First-principles data

Calculations on O_i in amorphous InGaZnO4 with a low mass density of 5.53 g/cm³ (Fermi energy at EC, chemical potential set by ½O2) with DD-PBE0 (remark: a learned potential made the glass; not checked against measurements, and a related check on crystals missed) yield a standard deviation of the formation energy over sites, charge state -2 of 0.39 eV.

Calculations on oxygen interstitial (O_i) in amorphous In-Zn oxide with In:Zn = 1:2 (Fermi energy at EC, chemical potential set by ½O2) with HISS (remark: a learned potential made the glass; not checked against measurements, and a related check on crystals missed) yield a standard deviation of the formation energy over sites, charge state -2 of 0.43 eV.

With HSE06 (relaxed in HSE06), we obtain for the F-for-O substitution in amorphous In-Zn oxide with 1 In to every 5 Zn (EF at the CBM, chemical potentials referenced to ½F2 and ½O2) (remark: a learned potential made the glass; not checked against measurements) a standard deviation of the formation energy over sites, charge state +1 of 0.43 eV.

Calculations on the N-for-O substitution in amorphous Ga-Zn oxide with 1 Ga to every 1 Zn (EF at the CBM, chemical potentials referenced to ½N2 and ½O2) with DD-PBE0 (remark: a learned potential made the glass; not checked against measurements, and a related check on crystals missed; a single hole may be bound too weakly) yield a standard deviation of the formation energy over sites, charge state 0 of 0.19 eV.

Calculations on one H sitting in an O vacancy of amorphous In-Sn oxide having In:Sn = 9:1 (EF at the CBM, chemical potentials referenced to ½O2 and ½H2) with HISS (remark: a learned potential made the glass; not checked against measurements; some of its traps are shallow in r2SCAN, and may ionise in a larger cell; at some sites another trap is over 1 eV lower) yield a standard deviation of the formation energy over sites, charge state -1 of 1.15 eV.

With HSE06 (relaxed in HSE06), we obtain for interstitial H in amorphous In-Y oxide (In:Y = 5:1) (Fermi level at the conduction band minimum, against ½H2) (remark: a learned potential made the glass; not checked against measurements) a standard deviation of the formation energy over sites, charge state +1 of 0.26 eV and a site-to-site standard deviation of the defect formation energy (q = -1, hydride only for q = -1) of 0.36 eV.

With r2SCAN, we obtain for V_O in a-In-Sc-O (In:Sc = 5:1) (Fermi energy at EC, chemical potential set by ½O2) (remark: a learned potential made the glass; not checked against measurements; at some sites another trap is over 1 eV lower) a standard deviation of the formation energy over sites, charge state 0 of 0.68 eV.

With r2SCAN, we obtain for H_O (one H on an O site) in amorphous In-Si-Zn oxide with In:Si:Zn = 3:1:2 (EF at the CBM, chemical potentials referenced to ½O2 and ½H2) (remark: a learned potential made the glass; not checked against measurements; some of its traps are shallow in r2SCAN, and may ionise in a larger cell; at some sites another trap is over 1 eV lower) a standard deviation of the formation energy over sites, charge state -1 of 0.42 eV.